With DFT-HSE06, we obtain for a Ta-for-Ge substitution in α-quartz GeO<sub>2</sub> (chemical potentials referenced to the elemental phases) (remark: a hybrid suits this metal reservoir poorly; not checked against measurements) a formation energy with the Fermi level at midgap of -4.07 eV, a thermodynamically stable charge state at E<sub>F</sub> = E<sub>VBM</sub> + E<sub>g</sub>/2 of 1 e, an energy of formation for net charge +1 with the electron chemical potential at the VBM of -6.99 eV and an energy of formation for net charge -1 with the electron chemical potential at the VBM of 2.97 eV.
Calculations on Sn(NMe2)4 adsorbed on α-cristobalite SiO2(101) with 4.9 single silanols per nm² (molecularly adsorbed at 0.61 per nm²) with r2SCAN+rVV10 yield a sum of the net atomic Bader charges over the adsorbate of 0.19 e and a shift in the local vacuum level above the surface upon adsorption of -1.18 eV.
Calculations on wurtzite AlN with Ga on 16.7% of the cation sites and Lu on 16.7% of the cation sites (stress-free, one quasi-random Al32Ga8Lu8N48 cell, single domain) with r2SCAN+rVV10 yield an e33^clamped-ion of -0.55 C m⁻², an ionic contribution to the piezoelectric coefficient e33 of 2.24 C m⁻² and an unrelaxed-ion elastic constant C33 of 414 GPa.
With ωB97X-D3(BJ), we obtain for gaseous NOI⁻ (doublet, in loosely held pieces, anion of: iodooxonitrogen) a N partial atomic charge (Hirshfeld) of -0.03 e, an O partial atomic charge (Hirshfeld) of -0.08 e, an I partial atomic charge (Hirshfeld) of -0.90 e, a Hirshfeld atomic spin population of nitrogen of 0.65, a Hirshfeld atomic spin population of oxygen of 0.35 and a Hirshfeld atomic spin population of iodine of 0.00.
Calculations on Ni_Si–V_Si defect complex in Ni<sub>2</sub>Si (space group No. 62) with DFT-r2SCAN (remark: not checked against measurements; uses lower magnetic states in which it wasn't relaxed) yield a pairing energy (Si vacancy and Ni on Si's site, positive if bound) of -0.03 eV.
Calculations on the SnS-type SnSe monolayer (at +2% strain along the zigzag axis with the other axis held, in a form with the polar displacement turned along the zigzag axis, on the polar form's lattice) with r2SCAN+rVV10 (remark: not checked against measurements) yield a relative energy (polar phase set to zero) of 61.11 meV per 4-atom cell.
With a mean-field microkinetic model on optB88-vdW//rev-vdW-DF2 (worse than guessing on published processes), we obtain for the Ru(acac)3/(CH3)2NNH2 thermal ALD process for Ru on Ru(0001) (doses: 10 Pa for 2 s then 100 Pa for 10 s, with 5 s purges, acac: acetylacetonate) (remark: this model missed its lab check; the model has no sink for the precursor's carbon, so any that stays limits growth; self-limited growth, with solid C favoured) a net Ru GPC at 400 °C of 1.1 atoms/nm².
With HSE06 (partly with r2SCAN force constants) + T-matrix and Boltzmann transport, we obtain for a Mg-for-Hf substitution in baddeleyite-type HfO<sub>2</sub> (charge state -2, free-carrier scattering neglected, defect concentration 1 × 10²⁰ cm⁻³, directionally averaged) (remark: the same calculation in r2SCAN missed its lab check on dopants that give free carriers; the defect's scattering is probably a little low; the host's anharmonic force constants fit less well than usual) a κ<sub>lat</sub> at 300 K with the defect modeled as a pure force-constant perturbation of 10.0 W/mK.
With r2SCAN with HSE06 band edges, we obtain for interstitial H in ferroelectric LiNbO<sub>3</sub> (space group No. 161) (remark: a lower state may be missing; not checked against measurements) a most positive thermodynamically stable charge state of 1 e and a minimum stable charge q<sub>min</sub> of -1 e.
With B2GP-PLYP-D3(BJ)//ωB97X-D3(BJ), we obtain for the gas-phase ion-pair formation e⁻ + GeMe3(NHtBu) → GeMe2(NHtBu)⁺ + CH3⁻ + e⁻ (remark: not checked against measurements) a 0 K thermochemical threshold energy of 8.91 eV.
Calculations on the gas-phase dissociative ionization e⁻ + GeMe2(tBu) → GeMe2⁺ + tBu + 2 e⁻ with B2GP-PLYP-D3(BJ)//ωB97X-D3(BJ) (remark: not checked against measurements) yield a 0 K thermochemical threshold energy of 9.57 eV.
With DFT-HSE06, we obtain for near-interfacial H_i defect in an a-Al<sub>2</sub>O<sub>3</sub>/a-InGa<sub>3</sub>Zn<sub>2</sub>O<sub>8</sub> stack (host a-Al<sub>2</sub>O<sub>3</sub>, depth from interface 2: 5.7 Å, bonded neighbors: 1 O at q = +1, 2 Al at q = -1) (remark: one site in one model; shallow levels aren't counted) a thermodynamically stable charge state for all Fermi levels in the gap of amorphous InGa<sub>3</sub>Zn<sub>2</sub>O<sub>8</sub> of 1 e.
Calculations on an O atom (bonded to 2 In and 1 Ga; 3.41 Å from the defect) at an O vacancy (charge 0; the missing O was bonded to 2 In and 1 Ga; nearest metals Ga at 1.6 Å, In at 2.0 Å, In at 2.6 Å, In at 2.9 Å and In at 3.7 Å) in amorphous In-Ga oxide (In:Ga = 3:1) with LAK on r2SCAN geometries (remark: such values missed their lab check; a learned potential made the glass) yield a ¹⁷O quadrupolar coupling constant C_Q of 5.56 MHz.
Calculations on the gas-phase dissociation Me2S2 → SMe + SMe (parent molecule: dimethyl disulfide) with ωB97M-V//ωB97X-D3(BJ) (remark: not checked against measurements) yield a dissociation energy at 0 K of 2.73 eV.
With harmonic transition-state theory on rev-vdW-DF2, we obtain for cleavage of fluorine from surface-bound CH<sub>3</sub>F, with CH<sub>3</sub> and F both staying adsorbed, on C54-TiSi<sub>2</sub>(111) terminated by silicon (remark: this method missed its lab check on barriers) a log10(k<sub>1</sub>/s⁻¹), forward step, T = 200 °C of 4.0, a log10(k<sub>1</sub>/s⁻¹), forward step, T = 300 °C of 5.5, a log10(k<sub>1</sub>/s⁻¹), forward step, T = 400 °C of 6.5, a log10 of the reverse reaction rate per site in s⁻¹ at unit coverages and 300 °C of -8.6 and a log10 of the fraction of gas-phase collisions with the surface that lead to reaction at 300 °C of -7.0.
Calculations on the scission of the Si–O bond in the borosilicate glass model cluster SiF<sub>3</sub>-OB(OH)<sub>2</sub> by aqueous OH⁻ (with 3 extra explicit water molecules and 1 M etchant, via an associative route) with r2SCAN-D4/SMD//B3LYP-D4 (remark: this method missed its lab check) yield a ΔG‡ at 25 °C (maximum rise in G from the reactants or any prior minimum) of 49.6 kJ mol⁻¹ and a log10(k<sub>Eyring</sub>/s⁻¹) per bond at 25 °C with 1 mol/L etchant of 4.1.
Calculations on polar orthorhombic (Pca21) Hf0.5Zr0.5O2 with C on 6.25% of the cation sites (stress-free, one quasi-random Hf15Zr15C2O64 cell) with DFT-HSE06 yield an average clamped static dielectric constant of 21.5, a static dielectric tensor component ε<sub>11</sub> at fixed strain, with 1 along the long axis a of 19.3, a low-frequency dielectric constant along [010], clamped cell of 21.7 and an ε<sub>33</sub>^S (static, polar axis c) of 23.5.
Calculations on Sb at a substitutional site in diamond-cubic Ge (defects of charge +1 at 1 × 10²⁰ cm⁻³, no scattering by free electrons or holes) with PBEsol (partly with r2SCAN force constants) + T-matrix and Boltzmann transport (remark: the same calculation in r2SCAN missed its lab check on dopants that give free carriers; the host's gap nearly or wholly closes in this functional) yield a mode-averaged phonon-defect scattering rate at ν = 0.5 THz of 0.0084 ns⁻¹, a mode-averaged phonon-defect scattering rate at ν = 1 THz of 0.21 ns⁻¹, a mode-averaged phonon-defect scattering rate at ν = 1.5 THz of 3.9 ns⁻¹, a mode-averaged phonon-defect scattering rate at ν = 2 THz of 27 ns⁻¹, a mode-averaged phonon-defect scattering rate at ν = 3 THz of 15 ns⁻¹ and a mode-averaged phonon-defect scattering rate at ν = 4 THz of 4.3 ns⁻¹.
With DFT-PBEsol, we obtain for Li4Sr3Sb4 (space group Immm) (r2SCAN structure, axes a < b < c) (remark: without dispersion, so weakly bound layers or chains may lie too far apart) a v<sub>F</sub> (Fermi-surface average) of 3.93 ×10⁵ m/s.
Calculations on the sublimation Fe2(C4H14NSi2)4(s) → Fe2(C4H14NSi2)4(g) (C4H14NSi2 has SMILES C[SiH](C)[N-][SiH](C)C) (molecular crystal, space group P-1, Z = 1 in the primitive cell) with rev-vdW-DF2 (remark: this method missed its lab check on differences between like compounds; the crystal's bond lengths may be wrong, to judge by measurements; this functional's sublimation energies depend on the pseudopotentials) yield a sublimation energy excluding zero-point and thermal contributions of 167.9 kJ mol⁻¹, a ΔH<sub>subl</sub> at 298 K (est., static energy less 2RT) of 162.9 kJ mol⁻¹, an energy required to separate the crystal into isolated molecules frozen at their crystal geometry of 186.2 kJ mol⁻¹ and a conformational energy change from the in-crystal to the relaxed gas-phase geometry of -18.4 kJ mol⁻¹.
Calculations on gaseous Co(NH2)(chd)⁺ (quartet, cation of: amido(1,3-cyclohexadiene)cobalt) with B2GP-PLYP-D3(BJ)//ωB97X-D3(BJ) (remark: the doublet is spin-contaminated, so the true gap may differ much; a ground state's spin is unsure) yield a relative electronic energy of the doublet state (quartet = 0) of -0.24 eV.
With DD-PBE0 on HSE06 geometries, we obtain for a vacancy of O next to a vacancy of Zn in InGaZnO4 (space group P2/m) (Ga and Zn ordered in rows, charge +1, spin 1/2, on the O site with 2 Ga and 2 Zn at a mean 1.99 Å, about C1 symmetry, nucleus: Ga with 4 O at 1.84 to 1.96 Å, 3.84 Å from the atom with the most spin) (remark: the sign means little, as η is near 1) a ⁶⁹Ga quadrupolar coupling constant C<sub>Q</sub> of 20.6 MHz.
With rev-vdW-DF2, we obtain for HMe-amd adsorbed on Al/Sc-terminated Al3Sc(111) (HMe-amd: N,N'-dimethylacetamidine) a d(N_ads–Al_surf), shortest of 1.92 Å, a d(N_ads–Sc_surf), shortest of 2.29 Å, a d(C_ads–Al_surf), shortest of 2.25 Å, a d(C_ads–Sc_surf), shortest of 2.41 Å, a d<sub>max</sub>(C-N) within the adsorbate of 1.50 Å and a d(C–C) in the adsorbate of 1.53 Å.
Calculations on CH<sub>4</sub> on CH-precovered Rh(111) (4.0 CH/nm²) (surface cell area 1.01 nm²) with rev-vdW-DF2 yield a Bader net charge Q<sub>ads</sub> of -0.02 e, an adsorption-induced work function shift Δφ of -0.03 eV and a highest adsorbate normal-mode frequency (harmonic approximation) of 3049 1/cm.
Calculations on substitutional Au on the W site in amorphous W<sub>4</sub>N (average over sites) with PBEsol on r2SCAN geometries (remark: not checked against measurements; a learned potential made the glass) yield a substitutional defect formation energy (bulk Au and bulk W reservoirs) of 0.88 eV.
With DFT-PBEsol, we obtain for rutile-type TiO<sub>2</sub> with 2 substitutional Al on the Ti sublattice and 1 vacancy on the O sublattice per 16-formula-unit cell (most energetically favorable configuration examined, (101) film with +1% biaxial misfit strain, symmetry P1, ideal rutile parent-cell axes) (remark: the same calculation in PBEsol on the r2SCAN+rVV10 structure missed its lab check; the rutile cell can't hold a distortion that may lower it; for one orientation of the dopants) an optical relative permittivity parallel to a of 6.06, an optical dielectric constant along the b axis of 6.08 and a high-frequency dielectric constant along c of 7.45.
With ωB97M-V/SMD//B3LYP-D4, we obtain for the intermediate in the aqueous cleavage of the Si-N bond of Si(NHSiH3)2(OH)-NHSiH3 (a cluster model of silicon nitride) by water (helped by HF) (3 further explicit waters, etchant at 1 mol/L, associative path; at this point: adduct) a Wiberg bond order (WBO) of the silicon–nitrogen bond to the leaving group of 0.40, an intrinsic atomic orbital partial charge on the central silicon atom of 1.76 e and a partial charge on the leaving nitrogen from intrinsic atomic orbital analysis of -0.93 e.
With ωB97M-V//ωB97X-D3(BJ), we obtain for the gas-phase dissociation Ta(SiCl3)Cl4⁺ (rearranged) → Ta(SiCl3)Cl3⁺ (rearranged) + Cl (remark: not checked against measurements) a ΔE of dissociation at 0 K of 2.90 eV.
Calculations on CHC* → C2* + H* on Co(0001) with harmonic transition-state theory on RPBE//rev-vdW-DF2 yield a log10(k<sub>1</sub>/s⁻¹), forward step, T = 200 °C of 0.8, a log10(k<sub>1</sub>/s⁻¹), forward step, T = 300 °C of 3.1, a log10(k<sub>1</sub>/s⁻¹), forward step, T = 400 °C of 4.7 and a log10 of the reverse reaction rate per site in s⁻¹ at unit coverages and 300 °C of 7.0.
Calculations on the gas-phase reaction GaH2(NEt2) → GaH3 + EtN=CHMe with CCSD(T)//PBE0-D3(BJ) (remark: not checked against measurements) yield a single-step barrier height in enthalpy at 298 K of 141.2 kJ mol⁻¹.
Calculations on the Ga–O bond-breaking reaction with two HF in aqueous etching of Ga<sub>2</sub>O<sub>3</sub>, modeled by the Ga(OH)<sub>2</sub>(H<sub>2</sub>O)-OGa(OH)<sub>2</sub>(H<sub>2</sub>O) cluster (1 M pre-complexed etchant, +3 explicit H2O, new metal-ligand bond forms first) with r2SCAN-D4/SMD//B3LYP-D4 (remark: this method missed its lab check; the change with temperature is unreliable; the metal has fewer neighbors than in many solids, so may react far more easily than its film; the metal may hold too few waters; ωB97M-V's barriers on metals are below measured ones; forms with a further bridge, which can be much lower, were left out) yield a log10(k<sub>Eyring</sub>/s⁻¹) per bond at 80 °C with 1 mol/L pre-associated etchant of 6.6.
Calculations on β-Ga2O3 (C2/m) with Sb on 4.17% of the Ga sites (1.6×10²¹ cm⁻³) (periodic array of neutral dopants, site beside 6 O, at the undoped r2SCAN lattice, site symmetry m, no spin-orbit coupling) with DFT-r2SCAN (remark: not checked against measurements; another form is close in energy, and other methods may prefer it) yield a calculated HOMO–LUMO gap of the doped supercell over the sampled k-points of 1.189 eV.